Computed values

formula & space group & theory & result \\
\hline
MgH4S2I2 & Cmm2 & r2SCAN+rVV10 & mean Bader charge (Mg) 1.69 e; mean Bader charge (H) 0.05 e; mean Bader charge (S) -0.15 e; mean Bader charge (I) -0.78 e \\
In3Pt4Sc & I4/mmm & r2SCAN & mean Bader charge (Sc) 1.70 e; mean Bader charge (Pt) -1.06 e; mean Bader charge (In) 0.84 e \\
CoRh2Ti3 & P4/mmm & r2SCAN & mean Bader charge (Ti) 1.40 e; mean Bader charge (Co) -1.22 e; mean Bader charge (Rh) -1.49 e \\
MnPO4 (manganese(III) phosphate) & P-1 & r2SCAN+U & mean Bader charge (Mn) 1.93 e; mean Bader charge (P) 3.89 e; mean Bader charge (O) -1.45 e \\
Ag8LaSn3 & P3m1 & r2SCAN & mean Bader charge (La) 1.52 e; mean Bader charge (Ag) -0.20 e; mean Bader charge (Sn) 0.03 e \\
Al2BiY6 & Immm & r2SCAN & mean Bader charge (Y) 1.04 e; mean Bader charge (Al) -2.11 e; mean Bader charge (Bi) -2.04 e \\
Sb4ScY3 & Cmmm & r2SCAN+rVV10 & mean Bader charge (Y) 1.73 e; mean Bader charge (Sc) 1.61 e; mean Bader charge (Sb) -1.70 e \\
AgBr6InTl2 & P2_1/c & r2SCAN+rVV10 & mean Bader charge (Tl) 0.71 e; mean Bader charge (Ag) 0.56 e; mean Bader charge (In) 1.50 e; mean Bader charge (Br) -0.58 e \\
Bi2Se9Sn6 & Cmcm & r2SCAN+rVV10 & mean Bader charge (Bi) 1.07 e; mean Bader charge (Sn) 0.94 e; mean Bader charge (Se) -0.86 e \\
Mg8PtSn2 & Immm & r2SCAN & mean Bader charge (Mg) 1.45 e; mean Bader charge (Pt) -5.25 e; mean Bader charge (Sn) -3.16 e \\
Al2C3N6 & R-3c & r2SCAN & mean Bader charge (Al) 2.56 e; mean Bader charge (C) 1.85 e; mean Bader charge (N) -1.78 e \\
AuScZn & P-6m2 & r2SCAN & mean Bader charge (Sc) 1.63 e; mean Bader charge (Au) -1.45 e; mean Bader charge (Zn) -0.17 e \\
H4O5RbSb & P-1 & r2SCAN & mean Bader charge (Rb) 0.90 e; mean Bader charge (Sb) 3.07 e; mean Bader charge (O) -1.29 e; mean Bader charge (H) 0.62 e \\
Tl3Hg2ZnF9 & P-3m1 & r2SCAN & mean Bader charge (Tl) 0.90 e; mean Bader charge (Hg) 1.31 e; mean Bader charge (Zn) 1.53 e; mean Bader charge (F) -0.76 e \\
CsSrBr3 & Pnma & r2SCAN+rVV10 & mean Bader charge (Cs) 0.86 e; mean Bader charge (Sr) 1.58 e; mean Bader charge (Br) -0.81 e \\
InPt5Sb & P4/mmm & r2SCAN & mean Bader charge (Pt) -0.42 e; mean Bader charge (In) 1.17 e; mean Bader charge (Sb) 0.94 e \\
S2SnTe3Y6 & C2/m & r2SCAN+rVV10 & mean Bader charge (Y) 1.67 e; mean Bader charge (Sn) -2.11 e; mean Bader charge (Te) -1.46 e; mean Bader charge (S) -1.77 e \\
CoTh2 & C2/m & r2SCAN & mean Bader charge (Th) 0.67 e; mean Bader charge (Co) -1.33 e \\
NiPd4Au2 & Cmmm & r2SCAN & mean Bader charge (Ni) 0.36 e; mean Bader charge (Pd) -0.07 e; mean Bader charge (Au) -0.04 e \\
B5NbO10 & P2_1/c & r2SCAN & mean Bader charge (Nb) 2.87 e; mean Bader charge (B) 2.43 e; mean Bader charge (O) -1.50 e \\
CrSeBr (chromium selenide bromide) & P3m1 & r2SCAN+rVV10 & mean Bader charge (Cr) 1.29 e; mean Bader charge (Se) -0.72 e; mean Bader charge (Br) -0.58 e \\
AgCuPu2O8 & P-1 & r2SCAN+U & mean Bader charge (Ag) 1.13 e; mean Bader charge (Cu) 1.29 e; mean Bader charge (Pu) 2.70 e; mean Bader charge (O) -0.98 e \\
Fr2H2Se & C2/c & r2SCAN+rVV10 & mean Bader charge (Fr) 0.75 e; mean Bader charge (H) -0.02 e; mean Bader charge (Se) -1.45 e \\
C18H14ClNO3 & P21 & r2SCAN+rVV10 & mean Bader charge (C) 0.23 e; mean Bader charge (H) 0.07 e; mean Bader charge (O) -1.19 e; mean Bader charge (N) -1.32 e; mean Bader charge (Cl) -0.23 e \\
BaCuPt2Zn4 & R-3m & r2SCAN & mean Bader charge (Ba) 1.18 e; mean Bader charge (Pt) -1.19 e; mean Bader charge (Cu) 0.10 e; mean Bader charge (Zn) 0.27 e \\
La3Ir2Si2 & Cmcm & r2SCAN & mean Bader charge (La) 1.34 e; mean Bader charge (Ir) -1.81 e; mean Bader charge (Si) -0.20 e \\
Ce2K3S6Sr & C2/m & r2SCAN+rVV10 & mean Bader charge (K) 0.81 e; mean Bader charge (Sr) 1.52 e; mean Bader charge (Ce) 1.96 e; mean Bader charge (S) -1.31 e \\
Cu2MgS2 & P-3m1 & r2SCAN & mean Bader charge (Cu) 0.47 e; mean Bader charge (Mg) 1.71 e; mean Bader charge (S) -1.32 e \\
BiK3Te3 & P2_13 & r2SCAN+rVV10 & mean Bader charge (K) 0.79 e; mean Bader charge (Bi) 0.61 e; mean Bader charge (Te) -0.99 e \\
Se7Sn5 & C2/m & r2SCAN+rVV10 & mean Bader charge (Sn) 1.09 e; mean Bader charge (Se) -0.78 e \\
Ga2SbOCl7 & P21/m & r2SCAN+rVV10 & mean Bader charge (Ga) 1.73 e; mean Bader charge (Sb) 1.79 e; mean Bader charge (O) -1.30 e; mean Bader charge (Cl) -0.56 e \\
Nb2Se3 & P21/m & r2SCAN & mean Bader charge (Nb) 1.34 e; mean Bader charge (Se) -0.89 e \\